Calculated properties

We ran r2SCAN on Ba<sub>2</sub>YBiO<sub>6</sub> [C2/m] and found that its electron effective mass along the b axis is 0.52 m0, its effective electron mass at 5° to the c direction is 0.53 m0 and its electron mass in a direction 5° away from the perpendicular to the b–c plane is 0.55 m0.